Simulation summary

[r²SCAN+rVV10] free-standing (001) slab of polar orthorhombic (Pca21) HfO₂ with 6 cation layers, [001] polar axis, 1×2 in-plane cell, 1 OH⁻ per 52 Å² cell bound to the positive side, each balanced by one H⁺ bound to the negative side (remark: not checked against measurements): parent-crystal ΔE vs. bulk monoclinic (P21/c) = 44.8 meV per cation